r²SCAN run on CaLaPTe (space group R3m) finished: E_form = -1.82 eV per atom